Computed values

## Cu4InGaAl2S8 (Amm2)
DFT-HSE06 results
volume per atom: 19 Å³/atom

## Ga<sub>9</sub>NAs<sub>8</sub> (No. 157), V<sub>As</sub><sup>0</sup> (site 3 of 3), supercell size: 36 atoms, reference: pure elements
r²SCAN+D4 results
defect formation energy: 3.1 eV

## CaLaCuGa(110) surface (No. 216), film thickness 7.7 Å
r²SCAN+SOC results
work function Φ: 3.2 eV

## SrRhZnIn(11-20) surface (No. 160), film thickness 4.4 Å
DFT-HSE06 results
remark: doubtful: it includes the strain energy of another functional's geometry
surface energy: 0.7 J/m2

## La<sub>4</sub>N<sub>2</sub>O(11-20) surface (No. 166), film thickness 9.1 Å
vdW-DF3-opt2 results
remark: doubtful: it includes the strain energy of another functional's geometry
surface energy: 1.1 J/m2

## K<sub>2</sub>HfZrO<sub>6</sub> (No. 8)
DFT-PBEsol results
S-wave velocity of the polycrystalline material: 2.942 km s⁻¹
elastic Debye temperature θ<sub>D</sub>: 405.2 K

## SrPt<sub>2</sub>CuSi<sub>2</sub> (No. 164), Ge<sub>Si</sub>, 1 out of 8
DFT-PBEsol results
remark: doubtful: it relaxed to a cell whose proportions differ from the given one's by over 8%
energy of substitution: 0.4 eV

## ZrPdSb (No. 62)
DFT (LDA) results
near-Fermi-level density of states (DOS, window half-width ≈ 0.4 eV): 0.526 states/eV per atom

## YTe2 (P4/nmm), (100) surface, 6.6 Å film
HSE12s results
computed bandgap: 0.0 eV

## natisite-type Na<sub>2</sub>TiGeO<sub>5</sub>, H<sub>i</sub><sup>0</sup>, periodic cell with 36 atoms
mTASK results
total magnetic moment per cell: 1 μ_B

## Zr2TiNi4Sb4 (I-42m), P substituting for Sb (site 1 of 2), 1 in 12
DFT-r2SCAN results
energy of substitution: 0.1 eV

## Sn<sub>2</sub>Ge<sub>5</sub> (No. 2), Ge<sub>Sn</sub><sup>0</sup> (next to 3 Ge and 1 Sn), 28-atom supercell, Sn-rich conditions
DFT-HSE06 results
remark: doubtful: it includes the strain energy of another functional's geometry
defect formation energy: -0.1 eV